Calculated properties

Calculations on a F_i center in polar orthorhombic zirconium dioxide with DD-RSH-CAM (remark: the guest may have taken a host atom's site; this charge state isn't settled) yield a distance from the F atom to its nearest neighbour, Zr (charge +2) of 2.19 Å.
Calculations on interstitial F in HfZrO4 [P-1] (an ordered alloy) with DD-RSH-CAM yield a distance from the F atom to its nearest neighbour, Zr (charge -1) of 2.16 Å.